First-principles data

| compound | symmetry | case | functional | remark | result |
|---|---|---|---|---|---|
| Po3TeCl4 | Cm | - | HSE06+D3(BJ) | - | ΔE_f -0.5 eV/atom |
| RbLiHgTe2 | Cmme | - | PBEsol | - | ⟨ε_∞⟩ 6.110; long-wavelength refractive index n_∞ averaged over polarisation directions 2.472 |
| Al8P7As | F-43m | - | HSE06 | - | computed E_g 2.1 eV |
| defect chalcopyrite MnGa2S4 | - | -3% biaxial strain in the (001) plane | r2SCAN+rVV10 | - | magnetic moment per atom 0.7 μB per atom |
| CaAl2O4 | P21/m | -1.2% uniaxial strain along [100] | PBEsol | - | static dielectric constant κ 10 |
| TlHS | P-1 | - | B3LYP | - | computed E_g 1.4 eV |
| Zr2S | P6_3/mmc | -0.75% uniaxial strain along [0001] | r2SCAN | without LO-TO splitting | highest-frequency Γ mode without LO–TO splitting 322 cm-1 |
| K2N3Br | P4/mbm | - | PBEsol | - | mean atomic volume 21 Å³ per atom |
| Fe2Pt3 | I4/mmm | on the lattice of Fe2Ni3 | MACE-MPA-0 (machine-learned potential) | without LO-TO splitting | highest-frequency Γ mode without LO–TO splitting 386 cm-1 |
| W2TaAl3 | Cmmm | - | PET-OMat-S (machine-learned potential) | - | mean atomic volume 16 Å³ per atom |
| MoZnB4 | Immm | - | PBEsol | - | N(E) within ~0.2 eV of E_F 0.308 states/eV per atom; Hill shear modulus 118.9 GPa; Hill-averaged Young's modulus 307.9 GPa; intraband plasma frequency ω_p (isotropic average) 4.155 eV; orientation-averaged ρλ product 13.20 10⁻¹⁶ Ω m²; polycrystalline Poisson's ratio ν (Hill average) 0.295 |
| ordered Sc0.6Al0.4N | I4/mmm | - | PET-OMAD-S (machine-learned potential) | - | bulk modulus K 211 GPa |
| LiHg2BSe4 | I-4 | -3% biaxial strain in the (001) plane | r2SCAN | doubtful | ⟨ε_∞⟩ 8.246; long-wavelength refractive index n_∞ averaged over polarisation directions 2.872 |
| Ge4S2SeTe | C2/m | - | HSE06 | doubtful | electron effective mass 0.13 mₑ |
| GeSi2C2Sn | P3m1 | +5.4% shear strain between [1-100] and [11-20] | HSE12s | - | computed E_g 0.0 eV |
| CaMg2Cd2 | I4/mmm | on the lattice of CaMg2Zn2 | HSE12s | - | N(E) within ~0.2 eV of E_F 0.464 states/eV per atom |